DFT results

When CaInO2I (space group C2/m) is calculated with DFT (r2SCAN) (remark: without LO-TO splitting), the top optical phonon is 554 cm⁻¹.
We ran PBEsol+DMFT on Au2 Nb1 V1 (space group P4/mmm) ((110) plane strained biaxially by -1.5%) and found that its largest lasting moment of a d shell in the paramagnet is 0.902 μB, its largest instantaneous moment of a d shell is 2.119 μB and its mass enhancement of the quasiparticles is 1.600.